Computed values

r2SCAN+D4 predicts that a neutral P-on-As antisite in In2Ga2P3As [R3m] (32-atom cell) has a calculated largest energy gap near the Fermi level of 0.733 eV and a calculated energy gap between occupied and unoccupied states of 0.733 eV. LDA gives the (100) surface of Ga2Al3P3As2 [Imm2] (4.0 Å film) an electron affinity (EA) of 3.83 eV. PBEsol+D3(BJ) predicts that rhombohedral ordered InP0.6As0.4 (11-20) [R3m, no. 160] (film thickness 8.4 Å) has an ionisation energy of 5.07 eV. LDA gives the neutral Ge vacancy (site 2 of 3) in rhombohedral ordered Ge0.75Si0.25 [R-3m, no. 166] (biaxial ε∥ = +1% in (0001) ({111} in cubic indices), 32 atoms/cell, Ge-rich chemical potentials) (remark: doubtful) a formation energy of 2.44 eV.